reaction AlH(Me-amd)* → Al(Me-amd)* + H* on Ni(111), Me-amd: N,N'-dimethylacetamidinate by optB88-vdW//rev-vdW-DF2 (remark: the same calculation in rev-vdW-DF2 missed its lab check; no saddle, as the path falls straight to the products) → energy of the proposed path's top above the adsorbed reactant 0.22 eV